Simulation summary

| Formula | Space group | Method | r2SCAN resistivity of a square wire of width 8 nm at 300 K [micro-ohm cm] |
|---|---|---|---|
| ScZr2C3 | P-3m1 | r2SCAN meta-GGA | 23.8 |
| HfBeC | P6_3/mmc | r2SCAN meta-GGA | 27.8 |
| Ti4GeB4N | P-6m2 | r2SCAN meta-GGA | 79.9 |
| Ni3PtAl4 | P4/mmm | r2SCAN meta-GGA | 20.9 |
| Hf2CuGa5 | P4/mmm | r2SCAN meta-GGA | 29.3 |
| BeNbTe | Cmcm | r2SCAN meta-GGA | 46.0 |
| RbZr5N6 | P-3m1 | r2SCAN meta-GGA | 55.0 |
| α-Ti3SiC2 | - | r2SCAN meta-GGA | 32.6 |
| Sr2PtCuSb2 | P-6m2 | r2SCAN meta-GGA | 35.6 |
| fluorite-type PtGa2 | - | r2SCAN meta-GGA | 21.1 |
| MgHf3B8 | P6/mmm | r2SCAN meta-GGA | 32.5 |
| Sc2InN | P6_3/mmc | r2SCAN meta-GGA | 24.7 |
| YNi2CuZn2 | Cmmm | r2SCAN meta-GGA | 13.2 |
| PtBe4Al | F-43m | r2SCAN meta-GGA | 35.7 |
| BaIr2As2 | I4/mmm | r2SCAN meta-GGA | 58.1 |
| Hf3Ti2SnB8 | P-6m2 | r2SCAN meta-GGA | 26.3 |
| ordered Hf0.5Ti0.5N | P4/mmm | r2SCAN meta-GGA | 24.9 |
| Tl3GeO6 | Cmc2_1 | r2SCAN meta-GGA | 78.8 |
| V2MoN3 | P-62m | r2SCAN meta-GGA | 16.1 |
| LiMg2Ag | Fm-3m | r2SCAN meta-GGA | 15.6 |
| Mo3C2 | C2/m | r2SCAN meta-GGA | 97.4 |
| TiV4B6 | Cmmm | r2SCAN meta-GGA | 28.2 |
| Sc2ZnGa3Al9Si | Pmmm | r2SCAN meta-GGA | 21.3 |
| Sc2HfTaRu4 | P4/mmm | r2SCAN meta-GGA | 22.4 |
| Ti2VB3 | Cmcm | r2SCAN meta-GGA | 14.0 |
| NiP | Pbca | r2SCAN meta-GGA | 61.9 |
| half-Heusler LiAuSb | - | r2SCAN meta-GGA | 24.2 |
| beta′-MgAg | - | r2SCAN meta-GGA | 12.8 |
| TiAg2C | I4/mmm | r2SCAN meta-GGA | 22.1 |
| BaZn5 | P6/mmm | r2SCAN meta-GGA | 26.6 |
| TiMoTc2 | Fm-3m | r2SCAN meta-GGA | 33.8 |
| LuHfInN | P6_3mc | r2SCAN meta-GGA | 20.5 |